Calculated properties

[HSE03] RbK2NaBr4 [P2/m], ε_biax = +3% in the (001) plane: calculated direct band gap = 4.940 eV
[GW (G0W0@r2SCAN)] BaScSiF [P4/nmm], ε_biax = +0.75% in the (100) plane: calculated direct band gap = 1.727 eV
[evGW0@r2SCAN] Ba2SrPbSe4 [P2/m]: calculated direct band gap = 3.243 eV
[DD-r2SCANH+SOC] InGaSeTe [P3m1], ε_biax = -1% in the (0001) plane: calculated direct band gap = 0.985 eV
[mBEEF] K2CdSnS4 [I-4], P = 2 GPa: calculated direct band gap = 2.589 eV
[DD-r2SCANH] TlGa3Al2P6 [P3m1]: calculated direct band gap = 1.463 eV
[HSE] PdGeS4 [P2/m]: calculated direct band gap = 1.511 eV, directional harmonic mean hole mass ⟨1/mh*⟩⁻¹ = 1.068 m_0
[LDA (VWN)] Zn2CdHgS3Se [Amm2]: calculated direct band gap = 0.361 eV
[GGA-PBEsol] LiGaGeSeS3 [P1]: calculated direct band gap = 2.490 eV
[GGA-PBEsol] In2Al3P5 [R3m], on the lattice of In2Al3As5: calculated direct band gap = 1.076 eV
[HSE] SrMg2N2 [P-3m1], -0.75% axial strain in the [1-100] direction: calculated direct band gap = 2.875 eV
[DD-RSH-CAM] NaPbIrH6 [P3m1]: calculated direct band gap = 3.881 eV
[GGA-PBEsol] CsRbHOBr [P1], on the lattice of CsRbHOCl: calculated direct band gap = 3.251 eV
[r2SCAN+D3(BJ)-ATM] copper zinc silicon sulfide (Cu2ZnSiS4) [Pmn2_1], P = 10 GPa: calculated direct band gap = 2.218 eV; vs experimental value: Cu2ZnSiS4 (wurtz-stannite, Pmn21) at ambient pressure: smallest direct gap = 3.32 eV (300 K)
[r2SCANh] Sc2Se3 [C2/m]: calculated direct band gap = 1.825 eV; vs experimental value: Sc2Se3 (Fddd): band gap = 2.13 eV
[GGA-PBEsol] CGe2Si5 [I-42m], applied [110]–[001] shear of +1.5% (remark: doubtful: the gap is so narrow that the bands may be crossed or inverted): calculated direct band gap = 0.175 eV